Computed values

| Crystal | Space group | Case | Theory | Remark | Result |
|---|---|---|---|---|---|
| Sc3PdPt2Sn3 | P-62m | - | MS2 | - | density of states within about 0.4 eV of the Fermi level 0.341 states/eV per atom |
| Pd6Sb2P | P31m | neutral Pd vacancy (11-fold site), 27-atom cell | DFT-LDA | - | density of states within about 0.4 eV of the Fermi level 0.510 states/eV per atom |
| Sc₆AsP₂Sb₃ | C2/m | neutral vacancy on the Sb sublattice (site 1 of 2), 36-atom supercell, referenced to the pure elements | BEEF-vdW | doubtful: it includes the strain energy of another functional's geometry | defect formation energy 2.3 eV |
| ordered Ga₀.₂₅Al₀.₇₅As | P3m1 | substitutional Zn on the Al site (site 2 of 3), 1 in every 12 substituted | DFT-LDA | doubtful: it includes the strain energy of another functional's geometry | substitution energy 1.2 eV |